r²SCAN + dilute-defect thermodynamics run on Al4Ca (I4/mmm), 0.2 at.% excess Ca (remark: this method missed its lab check on diffusion in compounds; a lower path may exist) finished: effective activation energy of Ca interstitial diffusion along the c axis at 300 °C (formation + migration) = 3.86 eV